DFT results

orthorhombic antimony sulfide, Pd incorporated on the Sb sublattice, substitutional on Wyckoff letter c (multiplicity 4), sulfur coordination number 5, mean neighbour distance 2.70 Å by DD-RSH-CAM → emission width at 300 K (electron capture at charge 0) 0.46 eV
otherwise clean GaN(10-10), with one Si atom in the nearest like top site that isn't bonded to the site, reaction NH3(g) + CH3* → NH2* + CH4(g) (exchange with a surface group; the molecule's H atom bonds to the surface group's C atom, and the rest of the molecule stays on the surface) at a surface Ga atom, a neighbouring N bears H, 1.32 nm² cell by r²SCAN+rVV10 (remark: its electronic state is in doubt) → Bader charge of the reacting Ga atom at the transition state 1.65 e, Bader charge of the reacting C atom at the transition state -0.47 e, Bader charge of the reacting N atom at the transition state -1.50 e, Bader charge of the reacting H atom at the transition state 0.37 e
aqueous cleavage of the Si-H bond of SiH(NH2)2-H (a cluster model of hydrogen-rich nitride or polysilazane) by HF, explicit solvation by 3 further H2O, 1 mol dm⁻³ etchant, by an associative mechanism by LC-ωPBE-D3(BJ)/SMD//B3LYP-D4 (remark: this method missed its lab check) → Gibbs energy of the product complex relative to the separated reactants (25 °C) -156.7 kJ/mol
oxygen interstitial in the subsurface region of NbSi2(10-12) (Si-terminated), 1.0 O/nm², most stable site at a depth of 2.15–4.3 Å by rev-vdW-DF2 → distance from O to the nearest Nb 2.29 Å
a-GaZnO (Ga:Zn = 5:1), O atom (bonded to 3 Ga; 2.83 Å from the defect) at interstitial H (charge +1; as a hydroxyl; nearest metals Ga at 2.3 Å, Ga at 2.4 Å, Ga at 2.6 Å, Zn at 2.6 Å and Ga at 3.1 Å) by HSE06 on r²SCAN geometries (remark: such values missed their lab check; a learned potential made the glass) → quadrupole coupling C_Q of ¹⁷O 5.99 MHz
a-InGaO (In:Ga = 1:5), O atom (neighbours Ga at 1.80 Å (which has 6 O), Ga at 1.82 Å (4 O)), non-defective cell, melt-quench realization 5, spectrum broadened by 1 eV, photon energies calibrated using the experimental ZnO peak by LAK with a full core hole on r²SCAN geometries (remark: such values missed their lab check; a learned potential made the glass) → onset of the O K-edge absorption (where the cross-section reaches 0.25 Mb) 531.90 eV, centroid of the O K-edge absorption (over 528 to 548 eV) 538.59 eV, peak energy of the O K-edge absorption (1st of 2 peaks) 534.0 eV, peak energy of the O K-edge absorption (2nd of 2 peaks) 537.8 eV
AlN(0001), with NH2 on three in four of the top Al atoms and NH3 on the rest, one impact of a neutral 25 eV Ar atom, incident along the normal, on a line that passes 0.88 Å from H 0.5 Å above the top and 0.77 Å from H 0.3 Å above the top, slab at 0 K, depths below the host's highest atom, negative above it by r²SCAN molecular dynamics (remark: the total energy wasn't well conserved; one trajectory, not a mean) → kinetic energy of the slab (at 276.6 fs) 6.37 eV
pristine CoSi2(111) terminated by a complete Si–Co–Si triple layer, I atom (bonded to Si, and to Si and Co of the surface; one of 2 alike) of intact adsorbed SiI4, adsorbate coverage of 0.91 per nm² by RPBE ΔSCF on r²SCAN+rVV10 geometries (remark: not checked against measurements; at best metastable, as a reacted form is lower) → core-level I 3d5/2 binding-energy shift (relative to I bonded to Si in gaseous SiI4, after adding the adsorbate-free surface's work function) -1.56 eV
O interstitial at SiO2/polar GaN interfaces, 6.2 Å into the amorphous SiO2 from interface 1, the Ga face, (0001), of GaN against SiO2, bonded to 1 O + 1 Si at charge +1, bonded to 1 Ga + 1 Si at charge -2 by HSE06 (remark: one site in one model; its depth differs with its charge; this method missed its lab check) → isotropic O-17 hyperfine coupling of the atom with the most spin (charge state +1) -51.6 MHz
copper (Cu) in Fm-3m, ordered alloy formed by replacing 1 out of every 16 Cu atoms with Te, Cu15Te (charge state 0, space group Im-3m) by RPBE → mean lattice constant a (of the host's cell) 3.757 Å
initially bare amorphous HfO2, then modified (added HF: 10.0 per nm²), recoil ejection of HF from the surface, kick along the outward normal to the group HF as a whole, which has 1 F-Hf bond to the surface and whose F lies 1.84 Å below the highest atom, 1.19 nm² cell at 0 K, one trajectory after a recoil of 1.57 eV by r²SCAN molecular dynamics (remark: may be off, as the trajectory didn't conserve energy well; a learned potential made the glass) → gain in potential energy (at 13.3 fs) 0.17 eV, gain in potential energy (at 28.3 fs) 0.38 eV, gain in potential energy (at 44.8 fs) 0.55 eV, gain in potential energy (at 65.8 fs) 0.75 eV, gain in potential energy (at 92.8 fs) 0.99 eV, gain in potential energy (at 125.8 fs) 1.10 eV
Se-substitutional Ti in freestanding ML InSe by dielectric-dependent range-separated hybrid r²SCAN (remark: the same atoms are lower as another defect; such values missed their lab check) → transition level above valence band (+1/0) 1.34 eV, transition level below conduction band (+1/0) 1.84 eV, transition level relative to the vacuum level (+1/0) -5.61 eV, transition level above valence band (0/-1) 2.77 eV, transition level below conduction band (0/-1) 0.41 eV, transition level relative to the vacuum level (0/-1) -4.17 eV
amorphous indium gallium zinc oxide with an atomic ratio of In:Ga:Zn = 4:1:1, O atom (bonded to 4 In; 2.90 Å from the defect) at an O vacancy with one H 2.9 Å away (charge -1; as H on metal; the missing O was bonded to 3 In and 1 Zn; the metals nearest to the vacant site are In at 1.9 Å, In at 2.1 Å, Zn at 2.2 Å, In at 2.2 Å and In at 3.6 Å) by HSE06 on r²SCAN geometries (remark: such values missed their lab check; a learned potential made the glass; it may ionize in a larger cell; metals trap two of the electrons, and in HSE06 such forms are almost never as stable as charge +1) → quadrupole coupling C_Q of ¹⁷O 1.06 MHz
polar orthorhombic (Pca21) HfO2 with N on 1.56% of the anion sites and H on 1.56% of the anion sites, stress-free, Hf32O62NH cell, lowest unconstrained path found for polarization reversal in 32 formula units by HSE06 on r²SCAN+rVV10 geometries → theoretical band gap (at the transition state) 5.44 eV
F-terminated Si(111) (one F per top Si atom) with 3.5 F per nm² additionally adsorbed, removal of one surface atom as SiF3(g), simulation cell with a 1.15 nm² cross-section parallel to the surface by RPBE//r²SCAN+rVV10 (remark: not checked against measurements; a rebuilt layer, which a real surface needn't reach; an upper bound) → removal energy (at the easiest site found, with any ligands taken from the surface) 2.54 eV
aqueous reduction [WOF(OH)2(H2O)2] + H⁺ + e⁻ → [WF(OH)3(H2O)2] by r²SCAN-D4/SMD//B3LYP-D4 with 12 explicit outer waters (remark: the method's mean absolute error on like measurements is 0.30 V) → standard reduction potential vs SHE -1.20 V
trinickel silicide (Ni3Si) in Pm-3m, interstitial Ti (Ti_i) diffusion by PBEsol on r²SCAN geometries (remark: not checked against measurements) → migration barrier (in all three dimensions) 1.46 eV, solution energy at the highest saddle (against bulk Ti) 4.63 eV, energy of the true interstitial above the lowest form, where it takes a host atom's site 1.35 eV, migration barrier as a true interstitial, never resting on a host atom's site 1.53 eV
intermediate in the aqueous cleavage of the Si-H bond of SiH2(NH2)-H (a cluster model of hydrogen-rich nitride or polysilazane) by water, 3 further explicit waters, in pure water, associative path; at this point: adduct by B3LYP-D4/C-PCM → Si-H distance (bond to the leaving group) 1.481 Å, Si-O distance (new bond) 1.775 Å, angle between the new bond and the bond to the leaving group 92 degrees
O vacancy near the SiO2/4H-SiC interface on the polar basal-plane faces, 5.2 Å into the amorphous SiO2 from interface 1, the Si face, (0001), of 4H-SiC against SiO2, total charge 0, reaction: Si-Si + a free H atom → Si• + H-Si, or a bridge of H by RPBE (remark: one path at one site in one model; more than one step, with one saddle converged; not checked against measurements) → energy of the transition state relative to the neutral site alone and a free H atom 0.27 eV
F2 on the bare GaAs(110) surface, coverage 0.74 per nm², reacted: split into F (on As) and F (on Ga), 1 F-F bond opened by r²SCAN+rVV10 → nonlocal dispersion term of the adsorption energy -0.08 eV
a-InGaO (In:Ga = 3:1), O atom (neighbours In at 2.10 Å (which has 4 O), In at 2.17 Å (4 O), In at 2.18 Å (6 O), In at 2.25 Å (7 O); 2.7 Å from the defect) at an O vacancy (charge 0; the missing O was bonded to 4 In; nearest metals In at 1.7 Å, In at 2.2 Å, In at 2.4 Å, In at 2.8 Å and In at 3.3 Å), broadening = 1 eV, energy calibrated to expt. ZnO peak by r²SCAN with half a core hole (remark: not checked against measurements; a learned potential made the glass; it may ionize in a larger cell) → peak cross-section of the O K-edge absorption (1st of 3 peaks) 1.11 Mb, peak cross-section of the O K-edge absorption (2nd of 3 peaks) 0.94 Mb, peak cross-section of the O K-edge absorption (3rd of 3 peaks) 0.85 Mb
iridium (Ir) in Fm-3m, (111) cleavage through a layer of interstitial H, hydrogen sheet concentration 7.82/nm², equivalent to 1 in every 2 primitive planar cells, neutral supercell, split at an interlayer distance of 2.22 Å and then relaxed, H on the exposed face by r2SCAN → work function (of the face with H) 5.47 eV
Si(001)/SiO2/HfO2 stack, added F atom (bonded to 1 Si at 1.60 Å; 0.8 Å into the amorphous SiO2 from the Si/SiO2 interface at the channel's lower face) at a Si dangling bond (backed by two Si and one O) with added F (charge 0; 0.1 Å into the amorphous SiO2 from the Si/SiO2 interface at the channel's lower face) in a stack by PBEsol ΔSCF on HSE06 geometries (remark: atoms' shifts narrowly missed their lab check; one small model of the interface) → core-level F 1s binding energy (from the valence band maximum of Si, calibrated to one measured line) 685.77 eV
GaN(0001) with Cl at three quarters of a monolayer relative to the top Ga layer, reaction Ga* + Cl* + Hacnac(g) → Ga(acnac)* + HCl(g) (acnac = 4-iminopent-2-en-2-olate) at a top Ga atom (originally bonded to 3 N and 2 Cl), simulation cell with a 1.05 nm² cross-section parallel to the surface by RPBE//r²SCAN+rVV10 (remark: not checked against measurements; the polar slab has an unscreened field) → reaction energy of the ligand's uptake 1.37 eV
gaseous Ni(N(CH3)2)(tmeda)Cl, tmeda: tetramethylethylenediamine by ωB97M-V//ωB97X-D3(BJ) → energy of the singlet relative to the triplet 20.3 kJ/mol
bixbyite scandia, Nb incorporated on the Sc sublattice, at the 8a Wyckoff position, CN = 6 (O), d_avg = 2.12 Å, Δμi = 0 for all exchanged species, referenced to the pure elements by r²SCAN with HSE06 band edges (remark: not checked against measurements) → formation energy with Fermi level in mid gap 1.95 eV, most stable charge with Fermi level in mid gap 2 e
bromine-passivated Ge(100)-2×1 surface with one bromine atom on each dimer atom, etch step (*Ge)GeBr3 → *GeBr + GeBr2(g) (GeBr2 leaving; once the site has reacted with 2 Br2), computational cell spanning 1.28 nm² in the surface plane by rev-vdW-DF2//r²SCAN+rVV10 (remark: r2SCAN+rVV10 missed its lab check on desorption; includes the strain of a crowded layer; may include the relief of strain in an etched pit; other bonds change too) → reaction energy (to the separated products) -0.38 eV, desorption energy of the gaseous product 0.48 eV
the reaction SiH3Cl* → SiH3* + Cl* on Co/Si-terminated CoSi(100) precovered with 2.6 acac per nm², 1.56 nm² cell, acac: acetylacetonate by optB88-vdW//rev-vdW-DF2 (remark: the same calculation in rev-vdW-DF2 missed its lab check on clean surfaces' barriers; the barrier may be too high, as the path starts above the reactants' lowest state; the clean surface's cell may differ in width) → energy of the transition state less that on the clean surface, both relative to the gas 1.18 eV
regular O atom near the interface of amorphous SiO2 on rutile SnO2(101), 5.8 Å into the amorphous SiO2 from interface 1, total charge +1, reaction: O-H → H on another O, sought towards the channel's middle by HSE06 + transition-state theory with a kT/h prefactor (remark: one path at one site in one model; not checked against measurements) → log10 of the zero-point-corrected forward rate per second (at 125 °C) 7.6, log10 of the zero-point-corrected forward rate per second (at 400 °C) 10.0, log10 of the zero-point-corrected reverse rate per second (at 125 °C) 1.2, log10 of the zero-point-corrected reverse rate per second (at 400 °C) 6.2
clean Rh(111), ordered monolayer of the thiol C6H6S (R-SH → RS* + ½ H2, R = phenyl), molecular coverage 4.02 nm⁻², 2 per periodic cell by rev-vdW-DF2 (remark: a ring has leant over, and binds through its carbons) → mean number of bonds to the surface 5 per molecule, mean bond length from the molecule's C to the surface's Rh 2.40 Å, mean bond length from the molecule's S to the surface's Rh 2.41 Å
Ir substituted for one Si atom 5.1 Å below the Si-terminated C49-TiSi2(021) surface, lattice parameters a < c < b by rev-vdW-DF2 (remark: the real surface would probably be partly covered by its own adatoms) → height of Ir above the clean surface's top atoms -5.25 Å, displacement of Ir from the lattice site 0.36 Å, distance from Ir to the nearest Si 2.49 Å, distance from Ir to the nearest Ti 2.58 Å, Bader charge of Ir -1.42 e, largest displacement of a host atom 0.22 Å
amorphous In-Ga-Zn oxide (In:Ga:Zn = 4:2:3), O atom (bonded to 2 In and 1 Zn; 3.05 Å from the defect) at an O vacancy (charge +2; the missing O was bonded to 4 In; nearest metals In at 2.3 Å, In at 2.5 Å, In at 2.6 Å, Zn at 3.2 Å and In at 3.4 Å) by LAK on r²SCAN geometries (remark: such values missed their lab check; a learned potential made the glass) → quadrupole coupling C_Q of ¹⁷O -4.04 MHz